the reaction CH3CH2I* → C2H5* + I* on Ir(111) precovered with 4.8 I per nm², 1.03 nm² cell by RPBE//rev-vdW-DF2 (remark: not checked against measurements) -> reaction energy (each species adsorbed separately) -0.19 eV
decomposition of surface-bound CH3CH2I to surface-bound CH3CHI and H on Rh(111) with 6.0 coadsorbed Cl atoms per nm², 1.01 nm² cell by optB88-vdW//rev-vdW-DF2 (remark: not checked against measurements) -> reaction energy (each species adsorbed separately) 0.39 eV
*CH3CH2OH → *CH3CH2O + *H on C6H6*-precovered Mo(110), 1.7 C6H6* nm⁻², 1.75 nm² cell by r²SCAN+rVV10//rev-vdW-DF2 (remark: not checked against measurements) -> reaction energy (each species adsorbed separately) -1.80 eV
the reaction Hf(MeCp)2(NH)* → Hf(MeCp)(NH)* + (MeCp)* on Hf/N-terminated HfN(100) by RPBE//rev-vdW-DF2 (remark: this method puts whole depositions too far uphill; an adsorbate's ring lies on the surface, and has nearly left its metal) -> reaction energy (each species adsorbed separately) -0.46 eV